Simulation summary

At the HSE06 on r²SCAN geometries level, an In atom (neighbours O at 2.08, 2.10, 2.18, 2.25, 2.30 and 2.55 Å; nearest metal Ga at 3.11 Å; 2.35 Å from the defect) at an O vacancy with one H 2.4 Å away (charge 0; as H on metal; the missing O was bonded to 1 In and 2 Ga; the metals nearest to the vacant site are In at 1.8 Å, In at 2.4 Å, Ga at 2.6 Å, Zn at 3.0 Å and Ga at 3.5 Å) in amorphous In-Ga-Zn oxide (In:Ga:Zn = 2:1:1) (remark: not checked against measurements; a learned potential made the glass; this method's Ga and In couplings were 30 to 70% too small in two measured radicals; the isotropic part lacks core polarization; this form is never the stable one in HSE06) shows an isotropic hyperfine constant A_iso of ¹¹⁵In of 5.8 MHz, a weakest principal hyperfine coupling to the indium-115 nucleus of -1.8 MHz, a middle eigenvalue of the In-115 hyperfine matrix (ordered by magnitude) of -4.5 MHz and a largest-magnitude principal value of the ¹¹⁵In hyperfine tensor of 23.7 MHz.
At the HSE06 on r²SCAN geometries level, an In atom (neighbours O at 2.07, 2.14, 2.14, 2.17, 2.23 and 2.57 Å; nearest metal Ga at 2.94 Å; 5.16 Å from the defect) at an O vacancy holding one H (charge 0; as H on metal; the missing O was bonded to 1 In, 1 Ga and 1 Zn; nearest metals Ga at 1.8 Å, Zn at 2.2 Å, In at 2.5 Å, Zn at 3.2 Å and Ga at 3.2 Å) in amorphous In-Ga-Zn oxide (In:Ga:Zn = 1:2:1) (remark: not checked against measurements; a learned potential made the glass; this method's Ga and In couplings were 30 to 70% too small in two measured radicals; the isotropic part lacks core polarization; this form is never the stable one in HSE06) shows an isotropic hyperfine constant A_iso of ¹¹⁵In of 67.3 MHz, a weakest principal hyperfine coupling to the indium-115 nucleus of 65.7 MHz, a middle eigenvalue of the In-115 hyperfine matrix (ordered by magnitude) of 65.8 MHz and a largest-magnitude principal value of the ¹¹⁵In hyperfine tensor of 70.3 MHz.